Compound  Symmetry  Theory  Remark  Result
YCoB4  Pbam, no. 55  r2SCAN  -  E_f -0.60 eV/atom
Hf2Ni3Al  P63/mmc, no. 194  r2SCAN  -  real part of the dielectric function at 633 nm -1.0; Im(ε) at 633 nm 25
ErCoGa5  P4/mmm, no. 123  r2SCAN  -  absorptive part ε2 of the interband dielectric function averaged from 800 to 2500 nm 29
Sc3Ru2Ge3  Cmcm, no. 63  r2SCAN  -  Vzz(Ru) -5.04 ×10²¹ V/m²; ruthenium electric field gradient (EFG) asymmetry parameter 0.67; magnitude of CQ(Ru) 56.0 MHz; Ru NQR frequency ν_NQR (highest line) 15.6 MHz
Mn(HSO4)2  P21/c  HSE06  -  size of the largest magnetic moment inside any manganese atomic sphere 4.30 μB
LaRhGeN  P4/nmm, no. 129  r2SCAN  -  interband ε2 at 3 eV 10; interband ε2 at 5 eV 7.2
YPt3Ga6  P21/m, no. 11  r2SCAN  -  Pt–Ga nearest-neighbor distance 2.48 Å; distance between nearest gallium atoms 2.56 Å; Y–Ga nearest-neighbor distance 3.00 Å
Nd4Mg7Ge6  C2/m, no. 12  r2SCAN  -  intraband plasma frequency 2.20 eV; Fermi-surface rms average of vF 3.16 ×10⁵ m/s; figure of merit ρ0λ 35.5 ×10⁻¹⁶ Ω m²; lowest plasma frequency ωp 1.69 eV; maximum plasma frequency 2.64 eV; ρλ product along the best axis 25.4 ×10⁻¹⁶ Ω m²
BaMg2NiGa  P4/mmm, no. 123  r2SCAN  -  compression modulus 47 GPa
Ba5AgAu4  P4/mmm, no. 123  r2SCAN  -  average Bader charge of Ba 1.21 e; average Bader charge of Ag -1.05 e; average Bader charge of Au -1.25 e
RbAgSe3  C2/c, no. 15  r²SCAN+rVV10  -  hole effective mass mh* at 10° to the [101] axis 0.36 mₑ; m*h (∥ [10−1]) 2.4 mₑ; mh* along b 3.1 mₑ
BaAu2GaAl  I-4m2, no. 119  r2SCAN  -  free-carrier plasma energy without interband screening 5.21 eV; minimum principal-axis bare plasma energy ħω_p,min 3.77 eV; lowest plasmon energy 9.94 eV; −ε1/ε2 at 633 nm 0.40; solar energy absorption of an opaque layer 37 %; visible light transmittance of a 10 nm film 23 %
CsOs(PO4)2  P-3  r²SCAN shifted to the HSE06 gap  -  calculated absorption onset relative to the band gap 0.13 eV; direct optical absorption onset E_onset at 10 μm⁻¹ 2.93 eV; α_direct at λ = 589 nm 0.00 per μm; η_max of an ideal 0.5 μm thick solar cell (direct transitions only) 12.1 %
Zr3ZnGa3  C2/m, no. 12  r2SCAN  -  4p orbital population per Ga atom (occupied states) 2.6; centroid of the occupied Ga 4p PDOS (EF = 0) -2.57 eV
Cs2PaBr2Cl4  C2/m, no. 12  r²SCAN+rVV10 shifted to the HSE06 gap  -  index of refraction at 589 nm for light polarized 24° from the c-axis 1.72; index of refraction along b at a wavelength of 589 nm 1.73; refractive index n at 23° from [100] (λ = 589 nm) 1.75
Sc3N2S  P-3m1  r2SCAN  -  magnitude of CQ(S) 5.21 MHz; S NQR frequency ν_NQR (highest line) 2.60 MHz
Ba2Pt5B4  C2/m, no. 12  r2SCAN  -  bulk resistivity times mean free path along the axis where the product is largest 55.8 ×10⁻¹⁶ Ω m²
C10H15LiO2S  P-1, no. 2  r²SCAN+rVV10  -  3p orbital population per S atom (occupied states) 3.8; band center ε_3p − E_VBM of occupied S states -2.87 eV
CsSrBrCl2  P4/mmm, no. 123  r²SCAN+rVV10 shifted to the HSE06 gap  -  refractive index at 589 nm (E ⊥ c) 1.65; refractive index along the c axis at 589 nm 1.66
VSi2O6  C2/c, no. 15  r²SCAN+U shifted to the HSE06 gap  -  refractive index at 589 nm normal to the ab plane 1.88; index of refraction along b at a wavelength of 589 nm 1.93; a-axis refractive index at 589 nm 1.98
C24H22FeN4O2  P-1, no. 2  r²SCAN + spin-orbit coupling  -  valence-band spin splitting 0.00 meV; valence-band spin-splitting coefficient α 0.00 eV Å; conduction band spin-splitting energy 0.00 meV; SOC-induced spin-splitting parameter α (conduction band) 0.00 eV Å
MgAgGa  I4mm, no. 107  r2SCAN  -  partial DOS of Ag 4d states at EF per eV and Ag atom 0.060; partial DOS of Ga 4s states at EF per eV and Ga atom 0.098; partial DOS of Ga 4p states at EF per eV and Ga atom 0.42
AgGa14Al  P4/mmm, no. 123  r2SCAN  -  E_f 0.13 eV/atom
Y6Ru2Ga  Immm, no. 71  r2SCAN  -  distance between nearest ruthenium atoms 2.55 Å; Y–Ru nearest-neighbor distance 2.73 Å; Ru–Ga nearest-neighbor distance 3.09 Å; Y–Ga nearest-neighbor distance 3.11 Å
La2Rh4AuGe3  P-4m2  r2SCAN  -  bulk resistivity times mean free path along the axis where the product is largest 50.4 ×10⁻¹⁶ Ω m²
HfTi2N4  Cmcm  r2SCAN  -  C11 661 GPa; C12 108 GPa; C13 137 GPa; C22 493 GPa; C23 179 GPa; C33 410 GPa
Li2PaPuSe4  P2/m, no. 10  r2SCAN  -  density of states at the Fermi energy including spin-orbit interaction 0.40 per eV per atom
FeIr6Zn  P4/mmm, no. 123  r2SCAN  -  net magnetic moment μ 0.00 μ_B/atom
Tl3La2CeSe6  C2/m, no. 12  r²SCAN+rVV10  -  electron effective mass me* at 2° from a 8.2 mₑ; me*[010] 11 mₑ; effective electron mass at 2° to the ab-plane normal 21 mₑ
MgCdCr4O8  F-43m, no. 216  r²SCAN+U  -  4d orbital population per Cd atom (occupied states) 9.9; band center ε_4d − E_VBM of occupied Cd states -7.27 eV; 3d orbital population per Cr atom (occupied states) 4.1; band center ε_3d − E_VBM of occupied Cr states -2.20 eV; 2p orbital population per O atom (occupied states) 5.1; band center ε_2p − E_VBM of occupied O states -3.58 eV
Sm2FeN3  Immm  HSE06  4f levels left out  calculated lowest direct bandgap 1.18 eV
La2Pd2Ga  C2/m  r2SCAN  -  volume per atom 23.7 Å³/atom